formula	space group	system	theory	tensile stress across the cleavage plane when rigidly opened by 1.05 Å [GPa]	tensile stress across the cleavage plane when rigidly opened by 1.4 Å [GPa]	tensile stress across the cleavage plane when rigidly opened by 1.9 Å [GPa]	tensile stress across the cleavage plane when rigidly opened by 2.6 Å [GPa]	tensile stress across the cleavage plane when rigidly opened by 3.6 Å [GPa]
magnesium (Mg)	P6_3/mmc	mode I cleavage on (10-11), cleaved between atomic layers spaced 2.02 Å apart	DFT-r2SCAN	7.63	5.77	3.40	1.52	0.50
molybdenum monocarbide (MoC)	P-6m2	mode I cleavage on (0001), WC prototype, cleavage through the 1.41 Å interlayer gap, complementary Mo and C terminations	DFT-r2SCAN	64.4	39.8	17.6	5.23	1.04